formula  symmetry  case  method  result
tetragonal Ti2N  P42/mnm  migration of the Sb interstitial  r²SCAN  m_Sb, lowest-energy state 0 Bohr magnetons; ground-state relaxation volume 21.7 Å3; minimum Sb-Ti distance in the ground state 2.38 angstrom; minimum Sb-N distance in the ground state 2.81 angstrom
hexagonal Ta2AlC  P63/mmc  Sb(C)  r²SCAN  Sb site moment, m(Sb) 0 Bohr magnetons; defect relaxation volume 24.9 Å3; shortest antimony-tantalum distance 2.51 angstrom; shortest antimony-carbon distance 3.09 angstrom